| Crystal | Case | Method | Remark | Reaction energy relative to isolated adsorbed species, without coadsorbate interactions [eV] |
|---|---|---|---|---|
| reaction Ru(dmpd)2* → Ru(dmpd)* + dmpd* on Ru(10-11) | dmpd: 2,4-dimethylpentadienyl | rev-vdW-DF2 | this method puts whole depositions too far uphill | -4.43 |